Computed values

formula  case  functional  remark  result
hydrogen-covered silicon (001)-2×1 surface with a single subsurface germanium atom immediately under the reacting site  reaction Si3H8(g) + H* → SiH3* + Si2H6(g) (exchange with a surface group; the molecule's Si atom gives one of its own H atoms to the leaving group, and takes the surface's) at a surface Si atom, 2.36 nm² cell  ωB97M-V//r2SCAN+rVV10  not checked against measurements  adsorption energy before reaction (negative if bound) -0.61 eV; reaction energy from separated reactants to separated products -0.27 eV; E(adsorbed products) − E(separated reactants), before desorption -0.69 eV; desorption energy of the gas-phase product 0.42 eV
pair of identically oriented InSe monolayers undergoing interlayer slip from AbbA BccB to AbbA CaaC stacking  under a vertical pressure of 4 GPa, sites lettered from the bottom, anions in capitals  r2SCAN+rVV10  not checked against measurements  2D elastic tensor component C11 of one layer 59.9 N/m; 2D elastic tensor component C12 of one layer 17.5 N/m
SiCl2 adsorbate on (021)-oriented C49 TiSi2 terminated by its Si plane (lattice constants a < c < b)  -  RPBE//rev-vdW-DF2  the same calculation in rev-vdW-DF2 missed its lab check on binding energies  G_ads (harmonic), 10 Pa, 200 °C -0.18 eV; G_ads (harmonic), 10 Pa, 300 °C 0.08 eV; G_ads (harmonic), 10 Pa, 400 °C 0.33 eV
O-site Cl dopant in a-In2O3  Fermi level at the conduction band minimum, against ½Cl2 and ½O2  r²SCAN  a learned potential made the glass; not checked against measurements; some sites trap no further electrons  std. dev. of formation energy over sites, q = +1 0.51 eV